Y₃FeCu [P6₃/m] | PBE+rVV10L (remark: doubtful: it includes the strain energy of another functional's geometry) | enthalpy of mixing ΔH_mix from the P63/m end members Y₃Cu₂ and Y₃Fe₂: 28.3 meV/atom
Y₆FeCu₃ [P-6] | PBE+rVV10L (remark: doubtful: it includes the strain energy of another functional's geometry) | enthalpy of mixing ΔH_mix from the P63/m end members Y₃Cu₂ and Y₃Fe₂: 7.427 meV/atom